Calculated properties

[RPBE//r2SCAN+rVV10] clean Mo(110), reaction HfCl4 → HfCl3* + Cl* (dissociative adsorption), 1.12 nm² simulation cell (remark: r2SCAN+rVV10 missed its lab check on barriers): E_a (relative to the adsorbed state) = 0.07 eV, energy of the transition state above the separated reactants = -0.92 eV, backward reaction barrier = -0.01 eV
[r2SCAN ΔSCF on r2SCAN+rVV10 geometries] hydroxylated anatase TiO2(001) at a terminal OH coverage of 4.7 nm⁻², C atom (in C9H21O6Ti; bonded to 2 O and 2 C) of the adsorbed product of the step O-Ti(OiPr)3* + O3 → O-Ti(OiPr)2(OCMe2-OOOH)* (earlier: Ti(OiPr)4 binds at O-H and loses OiPr as iPrOH), coverage = 0.78/nm2 (remark: its lab check passed, but had no case like this; the real surface's full reconstruction is left out; the product may have lower forms): C 1s XPS peak position on a binding-energy scale zeroed at the adsorbate-free surface's vacuum level and calibrated with one measured line = 293.16 eV
[r2SCAN with HSE06 band edges] monoclinic hafnium dioxide, Pd incorporated on the Hf sublattice (PdHf), chemical potentials referenced to the elemental phases (remark: not checked against measurements): midgap formation energy = 10.51 eV, equilibrium charge state for a mid-gap Fermi level = -2 e
[HSE06 on r2SCAN geometries] low-density amorphous InGaZnO4 (5.53 g/cm³), O atom (bonded to 1 In, 1 Ga and 2 Zn; to 1 In, 1 Ga and 1 Zn without the defect; 3.94 Å from the defect) at interstitial H (charge +1; as a hydroxyl; nearest metals Zn at 2.5 Å, In at 2.6 Å, Zn at 2.6 Å, Ga at 2.7 Å and Zn at 2.9 Å) (remark: such values missed their lab check; a learned potential made the glass; the structure isn't a minimum in HSE06; includes a lasting rearrangement of the glass): ¹⁷O quadrupolar coupling constant C_Q = 4.36 MHz
[rev-vdW-DF2] α-cristobalite SiO2(101) with a single-silanol density of 4.9 nm⁻², band of the symmetric C-H stretch of CH2 bonded to C and N (the lower in wavenumber of 2 such; one mode per cell) at the reacting site after the step O-H* + Hf(NEtMe)4 → O-Hf(NEtMe)3* + HNEtMe, slab model with a cell area of 1.6 nm² (remark: such values missed their lab check in r2SCAN+rVV10; the product may have lower forms): ω_harm = 2835 cm-1
[rev-vdW-DF2//r2SCAN+rVV10] clean Ru(0001), reaction HfCp(NMe2)3 → C11H22HfN3* + H* (by C-H scission; HfCp(NMe2)3 = (cyclopentadienyl)tris(dimethylamido)hafnium) at a full inhibitor layer of CF3COOH (bound by CF3COOH → C2O2F3* + ½ H2; 6.3 per nm²), 1.57 nm² periodic slab model (remark: not checked against measurements; from a constrained structure, not a true saddle; the adsorbed precursor is ionized, so this holds only at about one per cell; the inhibitors move aside, over an unknown barrier): activation energy E_a referenced to the adsorbed state = 5.66 eV
[r²SCAN] zincite (zinc(II) oxide), Sn incorporated on the Zn sublattice paired with S incorporated on the O sublattice (SnZn–SO), charge +2, C3v symmetry, local vibrational mode: the highest of 2 found about its light atoms, mainly a stretch of Sn-S, in a phonon gap (remark: further local modes may be missing): proportion of the vibrational mode's kinetic energy localised on the sulfur of the defect = 0.59, kinetic energy distribution (KED) fraction for one tin atom 2.43 Å from the defect's sulfur = 0.13, polar angle θ of the displacement relative to c (defect S) = 2 degrees
[harmonic transition-state theory on r2SCAN+rVV10//rev-vdW-DF2] TaI2* + NH* formation from Ta(NH)I2* on the (10-11) plane of ε-TaN with a terminating N layer (remark: the same calculation in rev-vdW-DF2 missed its lab check on barriers; the saddle has no imaginary mode on a rigid slab): base-10 logarithm of the forward reaction rate constant in s⁻¹ at 200 °C = 1.1, base-10 logarithm of the forward reaction rate constant in s⁻¹ at 300 °C = 3.1, base-10 logarithm of the forward reaction rate constant in s⁻¹ at 400 °C = 4.5, log10(k_rev/s⁻¹) at 300 °C, per site at unit coverages = 7.5
[HSE06] monoclinic zirconium oxide, Hg incorporated on the Zr sublattice (HgZr), M_tot = 1 μ_B at q = -1, M_tot = 0 μ_B at q = -2 (remark: one charge is never the lowest (negative U); the host also self-traps holes; such values missed their lab check): emission linewidth at 0 K for hole capture by the -2 charge state = 0.41 eV
[ωB97M-V/SMD//B3LYP-D4] third intermediate in the aqueous cleavage of the Si-N bond of Si(SiH3)(NH2)2-NHSiH3 (a cluster model of silicon-rich nitride) by HF, 3 further explicit waters, etchant at 1 mol/L, associative path; at this point: adduct: WBI of the Si–N bond to the leaving group = 0.62, net atomic charge of the silicon centre from intrinsic atomic orbitals = 1.47 e, IAO partial charge of the leaving nitrogen atom = -1.16 e
[ωB97M-V/SMD//B3LYP-D4] first intermediate in the cleavage of the Si–Ge bond of the SiGe cluster model SiH(GeH3)(SiH3)-GeH3 by HF in aqueous solution, 3 further explicit waters, etchant at 1 mol/L, associative path; at this point: adduct: WBI of the Si–Ge bond to the leaving group = 0.96, net atomic charge of the silicon centre from intrinsic atomic orbitals = 0.45 e, IAO partial charge of the leaving germanium atom = 0.19 e, Si–F Wiberg index for the newly created bond = 0.29
[r2SCAN+rVV10//rev-vdW-DF2] the reaction chd* → cyclo[CH2CHCHCHCHCH]* + H* on Ir(111) precovered with 11.6 F per nm², 1.03 nm² cell, chd: 1,3-cyclohexadiene (remark: the same calculation in rev-vdW-DF2 missed its lab check on clean surfaces' barriers; any barrier to entering the layer is left out): E_a,app (from the gas-phase reactant) = -3.42 eV